Within r2SCAN+U, manganese dihydrogen pyrophosphate (MnH2P2O7) (space group C2/c, monoclinic) is found to have a pressure derivative of the band gap of -10.8 meV/GPa, a calculated hydrostatic deformation potential of the gap (dE_g/dlnV) of 0.64 eV, a calculated derivative of the smallest direct gap with respect to ln V of 0.61 eV, a logarithmic volume derivative of the magnetic moment of 0.02 and a bulk modulus −V(∂P/∂V) of 59.2 GPa.
Within r2SCAN+rVV10, C18H20Cl6N2Si2 (space group P-1, triclinic) is found to have a pressure derivative of the band gap of -162 meV/GPa, a calculated hydrostatic deformation potential of the gap (dE_g/dlnV) of 1.53 eV, a calculated derivative of the smallest direct gap with respect to ln V of 1.40 eV and a bulk modulus −V(∂P/∂V) of 9.4 GPa.
Ba4LaRu3O12 (space group Cm, monoclinic) was studied in r²SCAN, where its pressure derivative of the band gap equals 2.3 meV/GPa, its calculated hydrostatic deformation potential of the gap (dE_g/dlnV) equals -0.24 eV, its calculated derivative of the smallest direct gap with respect to ln V equals -0.29 eV, its logarithmic volume derivative of the magnetic moment equals 0.62 and its bulk modulus −V(∂P/∂V) equals 108 GPa.
Within r²SCAN, Ag3MoO3F3 (space group R3, rhombohedral) is found to have a pressure derivative of the band gap of -29.6 meV/GPa, a calculated hydrostatic deformation potential of the gap (dE_g/dlnV) of 1.55 eV, a calculated derivative of the smallest direct gap with respect to ln V of 2.40 eV and a bulk modulus −V(∂P/∂V) of 52.2 GPa.